nitrided Si(001)/SiO2 stack, O atom (bonded to 2 Si at 1.61 to 1.62 Å with an angle of 158°; 3.3 Å from the defect's centre; 0.7 Å into the amorphous SiO2 from the interface) at an N dangling bond (backed by two Si) with O in place of the N (charge 0; 1.9 Å into the amorphous SiO2 from the interface) in a stack by PBEsol ΔSCF on HSE06 geometries (remark: atoms' shifts narrowly missed their lab check; one small model of the interface) -> O 1s core-level shift relative to the same atom in the defect-free structure -0.15 eV, initial-state component of the O 1s CLS vs. the same atom in the defect-free cell -0.20 eV, contribution of final-state screening to the oxygen 1s XPS shift compared with the same atom without the defect 0.05 eV
gaseous Ti(NH3)⁺, quartet, cation of: amminetitanium by ωB97X-D3(BJ) -> Ti Hirshfeld charge 0.65 e, ammine ligand charge (Hirshfeld) 0.35 e, Hirshfeld spin population on the Ti atom 2.94, Hirshfeld spin population of the ammine ligand 0.06
aqueous transformation of the reactants HF and Al(OH)2(OAlF(OH)(H2O))(H2O) into the products AlF2(OH)(H2O) and Al(OH)3(H2O), 1 M undissociated species in pure water, implicit solvent only by DLPNO-CCSD(T)/CBS//B3LYP-D4 plus ωB97M-V/SMD solvation (remark: checked against only a few measurements; the continuum hydrates HF too weakly) -> G(products) − G(reactants) at 25 °C -21.8 kJ mol⁻¹
α-cristobalite SiO2(101) with 4.9 NH2 per nm², gain peak (mostly the bend of NH bonded to Hf and Si) in the infrared difference spectrum (after less before, reacting groups only, field normal to the surface, 20 cm-1 line width) of the step N-H* + HfCl4 → N-HfCl3* + HCl, 1.6 nm² cell by r2SCAN+rVV10 (remark: not checked against measurements; one of several forms of this termination; the product may have lower forms) -> IR intensity gain per cell, expressed as a single line of equal peak height 96 km/mol
gas-phase DEA reaction HfOI2 + e⁻ → HfOI + I⁻ by B2GP-PLYP-D3(BJ)//ωB97X-D3(BJ) (remark: not checked against measurements) -> thermochemical threshold at 0 K 0.75 eV
reaction MoCp2Cl2* + BH2* → MoCp2Cl* + BH2Cl* on Mo(110) by r2SCAN+rVV10//rev-vdW-DF2 (remark: this method puts whole depositions too far uphill) -> ΔE_rxn (species adsorbed separately) -2.41 eV
Si2 adsorbed on Si-terminated tetragonal MoSi2(112) by RPBE//rev-vdW-DF2 (remark: the same calculation in rev-vdW-DF2 missed its lab check; the surface itself rearranges) -> ΔE_form (ref. SiH4(g) and H2(g)) 0.03 eV
anatase titania in I4_1/amd, No. 141, lithium-for-titanium substitution by r²SCAN (remark: the spin is unsure; this charge state isn't settled) -> m_loc(Li), q = +2, PAW-sphere projection -0.01 μB, m_loc(Li), q = +1, PAW-sphere projection 0.00 μB, m_loc(Li), q = 0, PAW-sphere projection 0.00 μB
amorphous Ga-Zn oxide (Ga:Zn = 5:1), O atom (bonded to 3 Ga and 1 Zn; 2.67 Å from the defect) at an O vacancy holding one H (charge -1; as H on metal; the missing O was bonded to 3 Ga; nearest metals Ga at 1.5 Å, Ga at 1.7 Å, Ga at 2.1 Å, Ga at 3.2 Å and Ga at 3.4 Å) by r²SCAN (remark: not checked against measurements; a learned potential made the glass; metals trap two of the electrons, and in HSE06 such forms are almost never as stable as charge +1; without the cell's charged background, about 0.2 eV higher per unit of positive charge; with the core hole its sign may differ) -> initial-state ΔBE(O 1s) vs. the O mean in the defect-free film -0.31 eV, initial-state O 1s core-level binding energy shift relative to the same atom in the defect-free structure -0.22 eV
gas-phase reaction AlH2(NiPr2) → AlH3 + iPrN=CMe2 by CCSD(T)//PBE0-D3(BJ) (remark: not checked against measurements; the saddle lies below the separated products) -> single-step barrier height in enthalpy at 298 K 130.4 kJ mol⁻¹
aqueous cleavage of the Si-O bond of Si(CH3)3-OSi(OH)3 (a cluster model of a silylated oxide or low-k film) by acetic acid, 3 additional explicit water molecules, 1 M etchant, associative mechanism by ωB97M-V/C-PCM//B3LYP-D4 (remark: this method missed its lab check) -> activation free energy at 25 °C (largest rise from the reactants or any earlier minimum) 140.2 kJ mol⁻¹, log10 of the Eyring rate constant per bond (s⁻¹) at 25 °C and 1 M etchant -11.8
reactant complex of the gas-phase abstraction Ru(CH3)Cp(CO)2 + H → Ru(CH2)Cp(CO)2 + H2, calculated as a doublet by PW6B95-D3(BJ)//ωB97X-D3(BJ) (remark: not checked against measurements) -> enthalpy relative to the separated reactants at 298 K -0.5 kJ mol⁻¹
3C-carborundum, boron-for-carbon substitution, lowest-energy structure taken separately for each charge by DD-r2SCAN (remark: not checked against measurements) -> elastic dipole P at charge -1, Fermi level at the valence band maximum, with Pij = P δij (positive for expansion of the host) 7.9 eV
α-Al2O3 in R-3c, Ga on Al's site, net spin 1 μB at charge -1 and 0 μB at charge -2 by r²SCAN (remark: one charge is never the lowest (negative U); from an extrapolated curve; such barriers missed their lab check, and real ones can be far lower) -> Eb (Marcus), electron capture, q = -1 0.12 eV
dissociation of adsorbed NH3 into adsorbed NH2 and H on Pt(111) by optB88-vdW//rev-vdW-DF2 (remark: not checked against measurements) -> ΔE_rxn (species adsorbed separately) 0.65 eV
loss of one Br atom from adsorbed Hf(NH)Br to the Hf/N-terminated HfN(100) surface, leaving Hf(NH)* and Br* by harmonic transition-state theory on RPBE//rev-vdW-DF2 (remark: the program warned about an electronic state) -> log10 of the rate constant of the forward reaction in s⁻¹ at 200 °C 3.7, log10 of the rate constant of the forward reaction in s⁻¹ at 300 °C 5.2, log10 of the rate constant of the forward reaction in s⁻¹ at 400 °C 6.3, log₁₀(k_−1/s⁻¹), reverse step, per site with θ = 1 for each reacting adsorbate, T = 300 °C 10.6
Cu at the Σ5 (310)[001] symmetric tilt grain boundary in fcc Al, interstitial solute, 3.96×10¹⁴ atoms/cm² by PBEsol + Landauer transport (remark: the same calculation in r2SCAN missed its lab check on pure metals' clean boundaries; may not be converged) -> ΔγGB (specific resistance change from the clean GB) 0.083 fΩ m², AR 0.401 fΩ m², 1 − T̄ (T̄ = mean electron transmission probability) 37.8 %, ballistic Landauer conductance per unit area 0.9432 ×10¹⁵ S/m²
gas-phase reaction GeCl2(OH)2⁻ → GeCl(OH)2⁻ + Cl by ωB97M-V//ωB97X-D3(BJ) (remark: not checked against measurements) -> ΔE_diss(0 K) 2.21 eV
m-hafnium dioxide, ruthenium-for-hafnium substitution, lowest-energy structure taken separately for each charge by DD-r2SCAN (remark: the supercell may bias an open shell's anisotropy; not checked against measurements) -> formation energy shift per percent of tensile biaxial (001) strain, q = +1, at EF = EV 156 meV/%, formation energy strain slope, uniaxial tension ∥ [100], q = +1, EF − E_VBM = 0 51 meV/%
freestanding (110)-oriented tetragonal Hf0.5Zr0.5O2 (P42/nmc) thin film with a thickness of 8 cation layers, indexed on a 3.6 × 3.6 × 5.2 Å cell, Hf and Zr in alternate planes, in-plane lattice relaxed, with areas as cut, bare by r2SCAN+rVV10 (remark: not checked against measurements) -> average bond distance in metal layer 1 counting inward from the surface (mean of top and bottom) 2.054 Å, average bond distance in metal layer 2 counting inward from the surface (mean of top and bottom) 2.130 Å, average bond distance in metal layer 3 counting inward from the surface (mean of top and bottom) 2.154 Å, average bond distance in metal layer 4 counting inward from the surface (mean of top and bottom) 2.154 Å
Hf(NMe2)4 adsorbed on bare hexagonal La2O3(0001), adsorbed as the whole molecule, 0.83 per square nanometre by HSE06-D3//r2SCAN+rVV10 (remark: not checked against measurements) -> adsorption energy E_ads (negative = exothermic) -3.09 eV
hexafluoroacetylacetone (enol) adsorbed on Si0.5Ge0.5(100), with OH on each dimer's Si and H on its Ge, on alternate sides of the row, adsorbed as the whole molecule, 0.82 per square nanometre by r2SCAN+rVV10 (remark: one random arrangement of the alloy; at best metastable, as a reacted form is lower in r2SCAN+rVV10) -> sum of the net atomic Bader charges over the adsorbate -0.01 e, change in vacuum level on adsorption -0.16 eV
gas-phase dissociative ionization e⁻ + Sn(OtBu)4 → Sn(OtBu)3 + OtBu⁺ (rearranged) + 2 e⁻ by PBE0-D3(BJ)//ωB97X-D3(BJ) (remark: not checked against measurements) -> thermochemical threshold at 0 K 9.06 eV
B-doped 4H-SiC (P6₃mc, 1.0×10²¹ cm⁻³, 2.08% of C sites substituted), periodically repeated neutral dopants, k site coordinated by 4 Si, r2SCAN lattice constants of the pristine host, site symmetry 3m, no SOC by r²SCAN (remark: not checked against measurements; another form is close in energy, and other methods may prefer it) -> E_VBM − EF (pristine host, rigid bands, equal hole concentration) 0.163 eV, g(EF) of the undoped host in the rigid-band model at equal hole concentration 9.3e+21 per eV per cm³
polar orthorhombic (Pca21) HfO2 with Ce on 6.25% of the cation sites, with the dopants filling adjacent cation planes in turn, normal to the polar phase's b axis, stress-free, Hf30Ce2O64 cell, single domain, axis 1 the long one and 3 along the polarization as counted from fluorite by LDA (remark: not checked against measurements) -> second-order elastic constant C44 93 GPa, second-order elastic constant C55 97 GPa, second-order elastic constant C66 136 GPa
AlMe2Cl adsorbed on bare tetragonal W2N(001), of the β-Mo2N type, adsorbed as the whole molecule, 0.68 per square nanometre by r2SCAN+rVV10 (remark: the surface is metastable, as it has a lower form) -> sum of the net atomic Bader charges over the adsorbate 0.00 e, work function shift upon adsorption -0.05 eV
gaseous GaMe(OH)2, name: dihydroxo(methyl)gallium by binary-encounter-Bethe (BEB) theory on Hartree-Fock orbitals with an ωB97M-V threshold (remark: not checked against measurements) -> ionization rate constant Kiz for Maxwellian electrons at Te = 2 eV 9.3e-17 m³/s, ionization rate constant Kiz for Maxwellian electrons at Te = 3 eV 1e-15 m³/s, ionization rate constant Kiz for Maxwellian electrons at Te = 5 eV 8.3e-15 m³/s, ionization rate constant Kiz for Maxwellian electrons at Te = 10 eV 5.1e-14 m³/s
Si(111) covered by 1 ML Cl (one per top Si atom), etch step (*Si)2SiCl2 + HCl(g) → (*Si)SiCl3 + *SiH (HCl breaking the Si-Si back bond; once the site has reacted with 1 HCl), simulation cell with a 1.15 nm² cross-section parallel to the surface by RPBE//r2SCAN+rVV10 (remark: not checked against measurements; includes the strain of a crowded layer) -> adsorption energy before reaction (negative if bound) 0.04 eV, product energy with respect to the separated reactants 0.81 eV
reduced-density amorphous InGaZnO4 (ρ = 5.53 g cm⁻³), O atom (neighbours Ga at 1.85 Å (which has 4 O), Zn at 2.04 Å (3 O), Zn at 2.05 Å (5 O), In at 2.14 Å (5 O)), pristine structure from quench run 3, 1 eV line broadening, absolute energy scale set by the measured peak of ZnO by r2SCAN with a full core hole (remark: such values missed their lab check; a learned potential made the glass) -> onset energy of the oxygen K-edge NEXAFS spectrum at the 0.25 Mb level 532.64 eV, intensity-weighted mean energy of the O K-edge absorption (528–548 eV) 538.65 eV, energy position of peak 1 of 2 in the O K-edge X-ray absorption near-edge structure 535.1 eV, O K-edge XAS peak position (peak 2 of 2) 539.1 eV
a single Rh adatom at a B step (with a triangular microfacet), with Ru in every second site of its edge, of Rh(111) by GGA-PBEsol (remark: the same calculation in r2SCAN+rVV10 missed its lab check on barriers; the added element's arrangement is assumed) -> upper-terrace surface diffusion activation energy, hop mechanism 0.261 eV, Ea for hopping along the step foot 0.802 eV, descent saddle-point energy for the hop mechanism, relative to the upper-edge adsorption site 0.294 eV, EES (hopping), descent saddle relative to terrace saddle -0.095 eV, step-down diffusion barrier via atomic exchange, relative to the upper-edge site 0.387 eV, Ehrlich–Schwoebel barrier for exchange (step-descent saddle energy minus terrace saddle energy) -0.002 eV
post-reaction complex of the ligand exchange AlF3 + Al(CH3)3 → Al(CH3)F2 + Al(CH3)2F in the gas phase, 2S+1 = 1 by ωB97X-D3(BJ) -> S_rel (298 K, 1 bar, separated reactants as zero) -165.0 J/(mol K), F–Al bond length (additional bond between the reactants) 1.85 Å, Mayer bond order of the additional F–Al bond between the two reactants 0.53, q_Hirshfeld (first reactant fragment) -0.06 e
lithium- and zirconium-codoped wurtzite GaN, with 4.17% and 8.33% of cation sites occupied, respectively, fully relaxed, single Ga42Zr4Li2N48 SQS by r2SCAN+rVV10 (remark: not checked against measurements) -> static dielectric constant perpendicular to c at fixed strain 10.25, εzz (static, z ∥ c) at constant strain 11.89